Calculated properties

tetragonal ordered PbS₀.₅Se₀.₅ [No. 123] was studied in BLYP, where its relative total energy (R-3m phase taken as zero) equals 10.10 meV atom⁻¹.
Within DFT (PBE), tetragonal ordered InP₀.₅As₀.₅ [No. 115] is found to have a relative total energy (R-3m phase taken as zero) of -215.3 meV atom⁻¹.
SnGe [P63/mmc] was studied in DFT-LDA (remark: doubtful: it includes the strain energy of another functional's geometry), where its relative total energy (R-3m phase taken as zero) equals 41.43 meV atom⁻¹.
tetragonal ordered Mg₀.₇₅Zn₀.₂₅O [No. 123] was studied in revPBE+U+D3(BJ)-ATM, where its relative total energy (R-3m phase taken as zero) equals 0.39 meV atom⁻¹.